First-principles data

Q: What does r²SCAN give for an O atom (bonded to 2 In and 1 Zn; 3.15 Å from the defect) at an O vacancy (charge +2; the missing O was bonded to 3 In and 1 Ga; nearest metals In at 1.7 Å, Ga at 2.5 Å, In at 2.5 Å, In at 2.6 Å and Zn at 3.0 Å) in InGaZnO4 in a low-density amorphous state at 5.53 g/cm³ (remark: not checked against measurements; a learned potential made the glass; includes a lasting rearrangement of the glass; without the cell's charged background, about 0.2 eV higher per unit of positive charge; with the core hole its sign may differ)?
A: The initial-state O 1s binding-energy shift (relative to its element's mean in the defect-free film) is -0.12 eV and the initial-state O 1s binding-energy shift (relative to the same atom without the defect) is 0.14 eV.

Q: What does r²SCAN give for an O atom (of a hydroxyl; neighbours Ga at 1.89 Å (which has 4 O), Zn at 2.16 Å (3 O), In at 2.50 Å (6 O); H at 0.966 Å; 0.97 Å from the defect) at interstitial H (charge -1; as a hydroxyl; nearest metals Ga at 2.5 Å, Zn at 2.8 Å, In at 2.9 Å, Ga at 3.0 Å and Zn at 3.3 Å) in amorphous In-Ga-Zn oxide (In:Ga:Zn = 1:1:2) (remark: not checked against measurements; a learned potential made the glass; metals trap two of the electrons, and in HSE06 such forms are almost never as stable as charge +1; includes a lasting rearrangement of the glass; without the cell's charged background, about 0.2 eV higher per unit of positive charge; with the core hole its sign may differ)?
A: The initial-state O 1s binding-energy shift (relative to its element's mean in the defect-free film) is 0.88 eV and the initial-state O 1s binding-energy shift (relative to the same atom without the defect) is 1.56 eV.